crystal & method & remark & proportion of the nitride etch rate attributable to the co-reactant & log10 selectivity towards nitride \\
\hline
HF/trifluoroacetic acid at 260 °C and 3000 Pa & B3LYP-D3(BJ) saddle energies with OrbMol vibrations in Eyring rates & the pressure is the additive's, beside 1,000 Pa of HF & 0.89 & 3.63 \\